Calculated properties

- zinc-blende GaSb (space group F-43m): PBEsol unit-cell edge length a 6.113 Å [experiment: a = 6.09 Å (cubic, single crystal)]
- Pt2S3 (space group #166), Rh at the Pt position (Rh(Pt)) (3-fold site), 1 in 12: r²SCAN+rVV10 unit-cell edge length a 3.567 Å, lattice parameter c 49.00 Å, average bond length at the dopant site (3 nearest neighbors) 2.230 Å, relative change in volume per atom 0.070 %